Computed values

## MnCu<sub>2</sub>Zn<sub>6</sub> in C2/m, No. 12
PBEsol results
remark: not the ground state
longitudinal wave speed c<sub>L</sub> in a polycrystal: 4.433 km s⁻¹
S-wave velocity of the polycrystalline material: 2.037 km s⁻¹
elastic-constant Debye temperature T<sub>D</sub>: 290.4 K

## Sc<sub>4</sub>O<sub>5</sub>(001) in I4/m, No. 87, 8.6 Å film
LDA results
calculated E<sub>gap</sub>: 0.00 eV

## AgSeSTaO<sub>7</sub> in Ama2, No. 40
MACE-MPA-0+D3(BJ) (machine-learned potential) results
polycrystalline shear modulus in the Voigt-Reuss-Hill approximation: 25.85 GPa
isotropic Young's modulus in the Voigt–Reuss–Hill (VRH) scheme: 62.17 GPa
maximum zone-centre vibrational frequency of the computational cell: 917.8 cm-1
ΔH<sub>mix</sub> relative to AgSe<sub>2</sub>TaO<sub>7</sub> (Cmcm) and AgS<sub>2</sub>TaO<sub>7</sub> (Cmcm): 2.712 meV atom⁻¹
Poisson's ratio (Voigt–Reuss–Hill average): 0.203

## MgGa<sub>2</sub>GeN<sub>4</sub>(100) in I-42m, No. 121, 6.9 Å film
HSE12 results
ionization potential: 6.73 eV

## TaCoCuAl(110) in P4mm, No. 99, 8.0 Å film
r2SCAN results
average nearest-neighbor distance: 2.447 Å
separation of the film's two opposite outermost atomic planes: 6.343 Å
minimum interatomic distance: 2.373 Å

## Ra2AuO3 in Immm, (010) surface, 8.9 Å film
r2SCAN results
electron affinity (EA): 1.38 eV

## Sr8N4O in F-43m
vdW-DF-cx results
polycrystalline shear modulus in the Voigt-Reuss-Hill approximation: 16.97 GPa
isotropic Young's modulus in the Voigt–Reuss–Hill (VRH) scheme: 45.41 GPa
elastic stiffness coefficient c<sub>11</sub>: 57.11 GPa
elastic stiffness coefficient c<sub>12</sub>: 41.57 GPa
elastic stiffness coefficient c<sub>44</sub>: 28.42 GPa

## beta-platinic oxide, neutral hydrogen in an interstitial position (H<sub>i</sub>), 24-atom cell, O-rich
revTPSS results
remark: doubtful: it includes the strain energy of another functional's geometry
formation enthalpy: 0.15 eV

## ErAgTe<sub>2</sub>(001) in P-42<sub>1</sub>m, No. 113, 9.4 Å film
PBEsol results
E<sub>surf</sub>: 0.35 J/m²

## In5AlAs6 in P31m, (10-10) surface, 6.4 Å film
mTASK results
ionization potential: 5.33 eV

## SnGeSeTe in R3m, No. 160
SevenNet-l3i5 (machine-learned potential) results
wavenumber of the lowest-lying optical phonon at the Brillouin zone centre (negative if imaginary): 53.89 cm-1

## Ge<sub>2</sub>SnSiO<sub>8</sub> in P-1, No. 2
PBEsol results
effective mass of electrons: 0.25 mₑ

## AuBiTe(001) in P2<sub>1</sub>3, No. 198, 13.8 Å film
PET-OMat-S (machine-learned potential) results
E<sub>surf</sub>: 0.20 J/m²

## NbMoSe3Te in Pmn21, sheet, 2 layers
LDA results
remark: doubtful
E<sub>vac</sub> − E<sub>F</sub>: 5.70 eV

## A15 Mo<sub>3</sub>Al in Pm-3n, No. 223, tin-on-molybdenum substitution (SnMo), 1 in 24
r2SCAN results
a-axis lattice constant: 4.969 Å
mean distance between the dopant and its 14 nearest neighbours: 2.925 Å
volume change per atom: 1.393 %

## K<sub>3</sub>Cu<sub>3</sub>As<sub>2</sub> in R-3m, No. 166, neutral copper vacancy (VCu), 32-atom cell, from the pure elements
LDA results
remark: doubtful: it includes the strain energy of another functional's geometry
formation enthalpy: 0.76 eV